Calculated properties

Ba$_8$Pt$_3$Pd$_2$ (C2/m, no. 12) by BEEF-vdW (remark: doubtful: it includes the strain energy of another functional's geometry) => E$_{form}$ -0.65 eV/atom
YCuOSe (P4/nmm, no. 129) by DFT-PBEsol => hole conductivity effective mass (directional harmonic mean) 0.526 m_0
Hf$_3$VTe$_8$ (R$\bar{3}$m, no. 166), 2D form, 2 layers by rev-vdW-DF2 (remark: doubtful) => largest atomic spin magnetic moment 1.579 μB
Hf$_3$Si$_2$ (P4/mbm, no. 127) by DFT (LDA) => near-Fermi-level density of states (DOS, window half-width ≈ 0.4 eV) 0.673 states/eV per atom
Zr$_2$RuGe$_2$ (P4/mbm, no. 127), (100) face, 16.1 Å film by v2-sregTM => near-Fermi-level density of states (DOS, window half-width ≈ 0.2 eV) 0.562 states/eV per atom
V2CdBr6, neutral Br vacancy (next to 1 Cd and 2 V) in a sheet, 27-atom cell by HISS (remark: not the ground state; doubtful) => E$_{vac}$ − E$_{VBM}$ 7.11 eV
CaHgBr2 (R-3m), (11-20) surface, 6.2 Å film by DFT-HSE06 => E$_{vac}$ − E$_{VBM}$ 5.66 eV
Nb$_2$Pt$_3$S$_8$Se$_2$ (P$\bar{3}$m1, no. 164), neutral Pt vacancy defect (v$_{Pt}$) (next to 6 Se), 45-atom cell, from the pure elements by HSE06+D3(BJ) (remark: doubtful: it includes the strain energy of another functional's geometry) => formation energy 3.05 eV
Y$_4$SnC$_2$Bi (P$\bar{6}$m2, no. 187), (11$\bar{2}$0) face, 9.0 Å film by DFT-PBEsol => electron work function 2.80 eV
Al3B2As5 (Imm2), (100) surface, 3.7 Å film by DFT-r2SCAN => CBM depth below vacuum 3.94 eV
Ga$_3$PAsSb (Pmn2$_1$, no. 31) by DFT-r2SCAN => lattice constant a 4.068 Å, cell parameter along the b axis 12.22 Å, c 5.722 Å
ordered Hf$_{0.375}$Zr$_{0.625}$N (P$\bar{1}$, no. 2) by vdW-DF2 => near-Fermi-level density of states (DOS, window half-width ≈ 0.4 eV) 0.320 states/eV per atom
La$_5$Ni$_2$Sb (Fmmm, no. 69), substitutional Sn impurity at the Sb site (Sn$_{Sb}$), 1 in 4 by SOGGA (remark: doubtful: it includes the strain energy of another functional's geometry) => substitution energy 0.59 eV
stannite Cu$_2$ZnSiTe$_4$ (I$\bar{4}$2m, no. 121), substitutional Rh impurity at the Cu site (Rh$_{Cu}$), 1 in 10 by TM (remark: doubtful: it includes the strain energy of another functional's geometry) => substitution energy 1.14 eV
Sc$_3$Pd$_2$Cu (P4/mmm, no. 123), (110) face, 6.9 Å film by DFT-r2SCAN => mean NN distance 2.741 Å, separation of the film's two opposite outermost atomic planes 4.717 Å, shortest interatomic distance 2.641 Å
Ba6GaSb2 (P-62m) by PET-MAD-S 1.6 (machine-learned potential) => E$_{form}$ -0.89 eV/atom
Hf2Zr2Zn2In5 (Pm) by DFT-PBEsol => theoretical E$_{gap}$ 0.00 eV
MnCo$_4$Ga$_3$ (R$\bar{3}$m, no. 166), substitutional Ru impurity at the Co site (Ru$_{Co}$) (8-fold site), 1 in 16 by DFT-PBEsol => net μ$_{spin}$ per cell 17.39 μB, largest atomic spin magnetic moment 2.917 μB
Cs$_3$Ag$_3$AsP (R3m, no. 160) by DFT-PBEsol => E$_{form}$ -0.33 eV/atom
LiCaMgSiN$_3$ (C2/m, no. 12) by DFT-r2SCAN => E$_{form}$ -1.25 eV/atom
Zr$_2$WVC$_4$ (R3m, no. 160), (11$\bar{2}$0) face, 4.7 Å film by DFT-HSE06 (remark: doubtful: it includes the strain energy of another functional's geometry) => surface energy 3.13 J/m2
YCuP (I4$_1$md, no. 109), (110) face, 6.9 Å film by DFT-PBEsol => electron work function 3.43 eV
Mg14CrGa (P-6m2) by DFT-r2SCAN => lattice constant a 6.286 Å, c 10.03 Å
FePdNi$_6$ (P$\bar{6}$m2, no. 187) by DFT-HSE06 => largest atomic spin magnetic moment 3.460 μB